(100)-oriented RuIr$_{2}$Si$_{6}$ surface (#139), slab thickness = 7.9 Å by DFT (PBEsol) → average DOS within approximately ±0.2 eV of the Fermi level 0.429 states/eV per atom
LaGdPt$_{2}$Bi$_{2}$ (#115) by DFT (PBE) → volume per atom 27.2 Å³ per atom
CoPtAuCu (Pmm2), (110) surface, 6.7 Å film by DFT (PBEsol) → net magnetic moment μ 0.58 Bohr magnetons per atom
hexagonal Na$_{2}$CO$_{3}$ by HSE03 → computed energy gap 4.89 eV
CaAgP (#189), Ca$_{\mathrm{i}}^{0}$, 27-atom simulation cell by DFT (PBE) → computed largest gap near E$_{F}$ 0.323 eV, computed energy gap between occupied and unoccupied states 0.323 eV
ZrSnS$_{4}$ (#12), two-dimensional (2D) nanosheet, 1L nanosheet by DFT-LDA → EA 6.54 eV
TaNb2CN2 (Immm), neutral C vacancy, 30-atom cell by optB88-vdW → average DOS within approximately ±0.4 eV of the Fermi level 0.414 states/eV per atom
Nb2MoCN2 (P-6m2, No. 187), (11-20) slab, 8.9 Å film by rev-vdW-DF2 → WF 4.39 eV
LiNiCdIn (F-43m) by DFT (PBE) → volume per atom 16.3 Å³ per atom
(101)-oriented CuO surface (#131), slab thickness = 10.1 Å by BLYP → WF 5.24 eV; vs experimental value: CuO (tenorite, C2/c): work function = 5.3 eV
CdO (#225), Cl$_{\mathrm{O}}$, on 1 of 16 sublattice sites by SCAN → computed energy gap between occupied and unoccupied states 0.000 eV
(110)-oriented TiWSi$_{4}$ surface (#22), slab thickness = 4.0 Å by DFT (PBEsol) → mean nearest-neighbor separation 2.434 Å, slab thickness d between the centres of the outermost atoms 3.426 Å, shortest interatomic contact 2.391 Å
PdNiGeSi (#25) by DFT (PBEsol) → average DOS within approximately ±0.2 eV of the Fermi level 0.297 states/eV per atom, average Fermi velocity 6.207 10⁵ m/s, shear modulus (VRH average) 49.34 GPa, VRH Young's modulus 134.4 GPa, isotropic Poisson ratio (VRH) 0.362, longitudinal acoustic velocity (polycrystalline average) 5.271 km/s
LuLa (#187) by revPBE+D3(BJ) (remark: doubtful: it includes the strain energy of another functional's geometry) → formation enthalpy 0.09 eV per atom
(010)-oriented Y$_{3}$AlO$_{6}$ surface (#8), slab thickness = 5.2 Å by DFT (PBEsol) → computed lowest direct band-gap energy E$_{dir}$ 2.741 eV
(100)-oriented MgZn$_{5}$O$_{6}$ surface (#5), slab thickness = 14.5 Å by MACE-MPA-0 (machine-learned potential) → surface energy γ 0.95 J/m^2